| compound | case | method | remark | adsorption energy (negative if bound) [eV] |
|---|---|---|---|---|
| Zr(NMe2)4 adsorbed on bare MgO(100) | molecularly adsorbed at 0.71 per nm² | RPBE-D3//r2SCAN+rVV10 | not checked against measurements | -2.12 |